MACE-MPA-0 (machine-learned potential) gives KCu3MnS4 in P-43m (+0.75% biaxial strain in the (001) plane) an average volume per atom of 21 A^3/atom. PET-OMAD-S+D3(BJ) (machine-learned potential) gives ordered Li₀.₈Na₀.₂F in I4/mmm, No. 139 (+1.12% shear, axes [001] and [100]) a strain energy Es of 0.144 meV atom⁻¹ and a shear stress of 0.452 GPa.